DFT results

When a sheet of Sc2Sb6SeSTe10 is calculated with r2SCAN meta-GGA (remark: doubtful: it includes the strain energy of another functional's geometry), the mixing enthalpy ΔH_mix with respect to ScSb3SeTe5 and ScSb3STe5 in the same 2D structure is -0.292 meV per atom.